Calculated properties

crystal; space group; case; functional; remark; result
Ag-Pd-Sn compound Ag3Pd2Sn; C2; -; PET-OMAD-S (machine-learned potential); -; cell volume per atom 16.6 A^3/atom
Zn4S2SeTe; P3m1; -2% strain applied along the [0001] axis; rev-vdW-DF2; doubtful: the gap is so narrow that the bands may be inverted; effective mass of electrons 0.12 m₀
Ag4SeO5; I4/m; -; r2SCAN; -; cell volume per atom 12.6 A^3/atom
BaIrSiO6; P312; +4.5% [0001]/[11-20] shear strain; rev-vdW-DF2; -; "DOS near EF (about ±0.2 eV) 0.649 states/eV per atom; DOS spin polarization near EF 27.41 %; largest single-site spin moment (m_max) 0.786 μB"
cobalt platinum silicide (CoPtSi); P4/nmm; -; PET-OMat-S (machine-learned potential); -; K0 210 GPa
BaCdPCl; R3m; -; PET-MAD-S 1.6 (machine-learned potential); without LO-TO splitting; highest optical phonon frequency at Γ 237 1/cm
Li-Er-Bi compound Li3ErBi2; P-3m1; -; PBEsol; -; cell volume per atom 22.1 A^3/atom
Zr-Ru-Zn compound Zr3RuZn2; P4/mmm; -; r2SCAN; doubtful: the average over energy may be far from the value at the Fermi level itself, and can even change the other way; DOS near EF (about ±0.4 eV) 0.477 states/eV per atom